- a-InGaZnO (In:Ga:Zn = 4:1:1), 12 O atoms (those within 4 Å of the defect) at an O vacancy holding one H (charge +1; as H on metal; the missing O was bonded to 2 In and 2 Ga; nearest metals Ga at 1.8 Å, Ga at 2.0 Å, In at 2.3 Å, In at 2.4 Å and Ga at 3.4 Å): r2SCAN (remark: not checked against measurements; a learned potential made the glass; without the cell's charged background, about 0.2 eV higher per unit of positive charge) mean O 1s ΔBE (initial state, same atoms, defective minus defect-free) 0.23 eV
- wurtzite AlN with 16.7% La on the cation sublattice, (0001) film, -3% biaxial strain, one Al40La8N48 SQS: r²SCAN+rVV10 unit-cell volume per cation site 22.73 Å³, lattice constant ratio (c/a) 1.683, u_avg (wurtzite internal parameter) 0.3737, mean in-plane stress (tensile positive) -11.5 GPa
- loss of a C atom from CCHC(C)CHCHCC* to the Ru(0001) surface, leaving CCHCHC(C)CHC* + C*: optB88-vdW//rev-vdW-DF2 (remark: not checked against measurements) ΔrE for separately adsorbed species -0.55 eV
- aqueous [RuO(NH3)(H2O)4]²⁺, octahedral, triplet: ωB97M-V/SMD//B3LYP-D4 with no outer waters partial charge on Ru from IAO population analysis 1.42 e, intrinsic atomic orbital charge on the ammonia ligand 0.35 e, IAO-derived charge on the oxo (=O) ligand -0.56 e, mean IAO partial charge on the H₂O ligands 0.20 e, q_IAO(most positive H) 0.451 e, Ru spin population 1.14
- 4H-SiC in P63mc, interstitial P, 4H polytype, charge +1, no free-carrier scattering, averaged over directions: r²SCAN + T-matrix and Boltzmann transport (remark: this method missed its lab check on dopants that give free carriers; the defect's scattering is probably a little low) threshold defect concentration (10% decrease in lattice thermal conductivity κ_lat, 300 K) 2.5e+18 cm⁻³, threshold defect concentration (50% decrease in lattice thermal conductivity κ_lat, 300 K) 4.1e+19 cm⁻³
- gaseous Sn(tBu)(NMe2)2, name: (tert-butyl)bis(dimethylamido)tin: ωB97X-D3(BJ) net Hirshfeld charge on the Sn atom 0.39 e, sum of Hirshfeld atomic charges over the CMe₃ group -0.05 e, lowest Hirshfeld group charge among the N(CH3)2 ligands -0.18 e, maximum Hirshfeld group charge q(NMe2) of an individual dimethylamido ligand -0.16 e, unpaired spin population on tin from Hirshfeld analysis 0.51, Hirshfeld spin population on the tert-butyl ligand 0.21
- the 180° domain wall on (11-20) in wurtzite GaN, the armchair inversion boundary, at +2% biaxial strain across the polar axis: r2SCAN (remark: not checked against measurements) EDW 330.8 mJ/m², domain-wall sideways-motion barrier per unit area (entire wall advancing one step) 274.3 mJ/m², polarization change across the domain wall 252.7 μC cm⁻²
- amorphous HfO2 with 6.7 OH per nm², reaction Ru(tmm)(CO)3 → Ru(tmm)(CO)2* + CO (Ru(tmm)(CO)3 = tricarbonyl(trimethylenemethane)ruthenium) at a full inhibitor layer of butanethiol (bound by BuSH + OH* → C4H9S* + H2O; 3.3 per nm²), 1.19 nm² cell: HSE06-D3(BJ)//r²SCAN+rVV10 (remark: not checked against measurements; a structure isn't fully relaxed; from a constrained structure, not a true saddle; one patch of a glass that a learned potential made) apparent activation energy relative to the separated reactants 3.31 eV, surface reaction barrier starting from the adsorbed state 4.01 eV, transition-state destabilization by the inhibitor (positive if raised), inhibited minus uninhibited surface at their respective best sites 2.59 eV
- the reaction CH3CH* → CH3C* + H* on Pt(111): optB88-vdW//rev-vdW-DF2 (remark: not checked against measurements) ΔrE for separately adsorbed species -0.71 eV
- HfSi(210) surface reaction CH2NH2* → CHNH2* + H* (Si-terminated slab, cell edges b < c < a): rev-vdW-DF2 (remark: not checked against measurements) ΔrE for separately adsorbed species -0.21 eV
- one Ru atom on free-standing monolayer 1H-MoSe2 with a vacancy of one Mo and three of its Se neighbours (cut from the upper face): rev-vdW-DF2 on r²SCAN+rVV10 geometries (remark: not checked against measurements; assumes that the spin changes freely; leaving the opening costs more) energy barrier for penetration through the sheet from above, measured from the landing site 0.85 eV, energy barrier for penetration through the sheet from below, measured from the landing site 1.08 eV, penetration barrier through the sheet from the most stable site 1.11 eV
- a 5-layer stack of WS2 in AbA BcB AbA BcB CbC stacking, sites lettered from the bottom, anions in capitals: r²SCAN+rVV10 (remark: not checked against measurements) CBM at 0.53 of Γ→K vs. vacuum (top surface) -4.089 eV, layer-projected weight of the conduction band minimum (CBM) on layer 1 from the bottom 9 %, layer-projected weight of the conduction band minimum (CBM) on layer 2 from the bottom 20 %, layer-projected weight of the conduction band minimum (CBM) on layer 3 from the bottom 37 %, layer-projected weight of the conduction band minimum (CBM) on layer 4 from the bottom 24 %, layer-projected weight of the conduction band minimum (CBM) on layer 5 from the bottom 9 %